[DFT-r2SCAN] PbCdRb2Te4 (I-42m): theoretical Eg = 0.3 eV
[DFT-PBEsol] MoPt (Pmma), +3% biaxial strain in the (001) plane: near-Fermi-level density of states (DOS, window half-width ≈ 0.2 eV) = 0.848 states/eV per atom, mean Fermi velocity ⟨vF⟩ = 3.315 10⁵ m/s, strain energy per atom = 46.80 meV/atom, mean in-plane stress σ∥ (positive = tensile) = 15.57 GPa
[DFT-r2SCAN] Ag12W (Im-3): formation energy from the elements = 0.4 eV per atom
[DFT-PBEsol] Ca2GaNbO6 (I4/m) (remark: without LO-TO splitting): highest Γ-point phonon frequency = 828 cm^-1
[WC] cubic CaSiO3 perovskite (Pm-3m), -3% uniaxial strain along [001]: average electron effective mass = 0.40 m_0
[DFT-r2SCAN] Pb2HfCaO6 (P4mm): formation energy from the elements = -2.3 eV per atom
[DFT-r2SCAN] SrCdPBr (R3m): volume = 29 Å³ per atom
[DFT-PBEsol] LuTe (lutetium monotelluride) (P-6m2): formation energy from the elements = -1.1 eV per atom